amorphous SiO₂ with 4.1 OH per 100 Å² of surface, reaction [C6H4N3]* + HfCl4 → Cl* + [C6H4N3]HfCl3 at a full inhibitor layer of benzotriazole (bound by benzotriazole + OH* → C6H4N3* + H2O; 2.1 per nm²), lateral cell area: 1.45 nm²; r2SCAN+rVV10 (remark: not checked against measurements; one patch of a glass that a learned potential made; the slab has a lower form); energy of the adsorbed products relative to the separated reactants: -0.22 eV; energy of the separated products relative to the separated reactants: 0.57 eV
(2×1)-reconstructed Si(100) surface with each dimer atom capped by one F, surface Si atom (bonded to F and 2 Si, and to O of the adsorbate; 1.4 Å below the adsorbate-free surface's top heavy atom) beside reacted CoCp(CO)2 (inserted into a surface Si-Si bond), θ = 0.85 nm⁻²; PBEsol ΔSCF on r2SCAN+rVV10 geometries (remark: its lab check passed, but had no case like this; other products may be lower); Si 2p3/2 binding energy (referenced to the vacuum level of the adsorbate-free surface, calibrated to one measured line): 107.37 eV; Si 2p3/2 BE shift from the substrate signal: 1.73 eV
amorphous InGaZnO₄ (a-InGaZnO₄), In atom (bonded to 6 O; 3.23 Å from the defect) at interstitial H (charge -1; as H on metal; nearest metals Zn at 1.7 Å, In at 2.1 Å, Zn at 2.9 Å, Ga at 3.0 Å and In at 3.2 Å); r2SCAN (remark: such values missed their lab check, which had only other elements; a learned potential made the glass; usually not the lowest form at this charge; includes a lasting rearrangement of the glass; the sign means little, as η is near 1); ¹¹⁵In C_Q: -109 MHz; EFG asymmetry parameter η: 0.97
amorphous In-Zn oxide (In:Zn = 1:1), In atom (bonded to 5 O; to 4 O without the defect; 2.70 Å from the defect) at interstitial H (charge -1; as a hydroxyl; nearest metals Zn at 2.4 Å, Zn at 2.4 Å, Zn at 2.5 Å, In at 2.7 Å and In at 3.0 Å); r2SCAN (remark: not checked against measurements; a learned potential made the glass; it may ionize in a larger cell; metals trap two of the electrons, and in HSE06 such forms are almost never as stable as charge +1; without the cell's charged background, about 0.2 eV higher per unit of positive charge; with the core hole its sign may differ); initial-state chemical shift of the In 1s binding energy from its mean in the defect-free film: -0.40 eV; initial-state ΔBE(In 1s) vs. the same atom without the defect: -0.46 eV
HCl adsorbed on Ru/Si-terminated CsCl-type RuSi(110); detailed balance with unit sticking on rev-vdW-DF2 (remark: this method missed its lab check on binding energies); log10 k_des (s⁻¹) at 200 °C: 11.9; log10 k_des (s⁻¹) at 300 °C: 12.2; log10 k_des (s⁻¹) at 400 °C: 12.4
hydroxylated m-HfO₂(1̄11) with terminal and bridging OH coverages of 2.3 and 2.3 nm⁻², surface Hf atom (bonded to 6 O, and to O of the adsorbate; 1.6 Å below the adsorbate-free surface's top heavy atom) beside the adsorbed product of the step O-H* + O-Hf(OH)3* → (O)2Hf(OH)2* + H2O (earlier: HfCl4 binds at O-H and loses Cl as HCl, then H2O replaces the grafted group's Cl with OH, releasing HCl (three times)), θ = 0.76 nm⁻²; r2SCAN ΔSCF on r2SCAN+rVV10 geometries (remark: its lab check passed, but had no case like this; the product may have lower forms; less sure for a transition metal in a compound); Hf 4f7/2 BE shift from the substrate signal: 0.30 eV; Hf 4f7/2 CLS in the initial-state approximation, relative to the substrate peak: 0.22 eV; final-state (screening) contribution to the Hf 4f7/2 binding energy shift from the substrate line: 0.08 eV
o-ZrO₂ (Pca2₁, polar), (111) film, biaxial in-plane strain of +3%; PBEsol (remark: not checked against measurements); mean static k value at fixed strain: 32.2; static dielectric constant perpendicular to the film plane at constant strain: 31.2; ⟨ε∞⟩: 5.49; static relative permittivity εr along the long axis a at constant strain: 23.8; clamped static relative permittivity along b: 35.1; static dielectric tensor component ε33 at fixed strain, with 3 along the polar axis c: 37.8
Mo(110) with 0.9 Cl per nm² on its terrace, etch step *MoCl + *Cl → MoCl2(g) (the Mo is an adatom, and takes Cl from the terrace), 1.12 nm² cell; RPBE//r2SCAN+rVV10 (remark: not checked against measurements; the initial surface has a lower form; the open-shell product is less sure); overall reaction energy to the desorbed products: 4.14 eV
pseudomorphic Ti on bare c-TaN(100); rev-vdW-DF2 (remark: the same calculation in r2SCAN+rVV10 missed its lab check on wetting; depends on the slab's thickness, as the crystal is unstable; a soft, vacancy-free slab, unlike the real crystal; the slab's layers can slide, which moves energies by 0.2 eV); energy cost per film atom of growing monolayer 1 from strain-free bulk metal (negative when wetting is favoured): -0.29 eV; incremental formation energy per atom of layer 2 vs. unstrained bulk metal: -0.18 eV; areal energy cost of depositing the first monolayer from the bulk metal (negative if favorable): -0.49 J/m^2; first-layer binding energy per atom with respect to isolated gas-phase atoms (positive if bound): 5.68 eV
IrPdB [Fdd2], r2SCAN structure, axes c < a < b; r2SCAN + Boltzmann transport with a constant mean free path (remark: this method missed its lab check; the bands' parts of the mean Hall coefficient nearly cancel, so unequal scattering could change even its sign); Hall carrier concentration nH at 295 K (from the magnitude of the mean RH): 4.01 ×10²² cm⁻³; Hall mobility per nm of mean free path at 295 K: 0.928 cm² V⁻¹ s⁻¹
the reaction CH* → C* + H* on Ni(111); r2SCAN+rVV10//rev-vdW-DF2 (remark: not checked against measurements); reaction energy for separately adsorbed reactants and products: 0.42 eV
hydroxyl-terminated bixbyite In₂O₃(111) with 3.4 bridging OH groups per square nanometer, Cl atom (in ClMoO2; bonded to Mo) of the adsorbed product of the step O-H* + MoO2Cl2 → O-MoO2Cl* + HCl, θ = 0.56 nm⁻²; r2SCAN on r2SCAN+rVV10 geometries (remark: the product may have lower forms); Cl Bader charge (ground state): -0.52 e; net Bader charge of the core-ionized chlorine atom, core-hole charge included: 0.13 e; change in adsorbate Bader electron population from the ground state to the core-hole state (overestimates electron transfer): 0.29
amorphous In-Ga-Zn oxide (In:Ga:Zn = 1:1:4), Zn atom (bonded to 5 O at 1.89 to 2.36 Å), defect-free, quenched sample 1; r2SCAN (remark: such values missed their lab check; a learned potential made the glass; the sign means little, as η is near 1); ⁶⁷Zn NQCC (C_Q): -30.4 MHz; EFG asymmetry parameter η: 0.97
amorphous InGaZnO_x (In/Ga/Zn molar ratio 1/3/6), O atom (bonded to 1 In, 1 Ga and 2 Zn at 1.87 to 2.24 Å) (the lower in coupling of 2 such), pristine structure from quench run 3; LAK on r2SCAN geometries (remark: such values missed their lab check; a learned potential made the glass); ¹⁷O QCC (C_Q): -3.22 MHz
amorphous In-Zn oxide (In:Zn = 1:3), O atom (neighbours Zn at 2.02 Å (which has 4 O), Zn at 2.04 Å (4 O), Zn at 2.05 Å (4 O), In at 2.20 Å (5 O); 2.07 Å from the defect) at an O vacancy (charge +2; the missing O was bonded to 1 In and 3 Zn; nearest metals Zn at 1.9 Å, In at 2.6 Å, Zn at 2.7 Å, Zn at 2.7 Å and Zn at 3.1 Å); LAK with a full core hole on r2SCAN geometries (remark: such values missed their lab check; a learned potential made the glass); O K-edge XANES onset shift (same atom, with defect minus without): 0.44 eV; O K-edge XANES centroid shift (same atom, with defect minus without): -0.38 eV
NO* adlayer on TiSi(210) (Si termination, b < c < a), simulation cell of 0.97 nm² in the surface plane; rev-vdW-DF2 (remark: not checked against measurements; the surface itself rearranges; a forced packing, past saturation); integral adsorption energy per adsorbate at 13.3 nm⁻² (negative if bound): -1.82 eV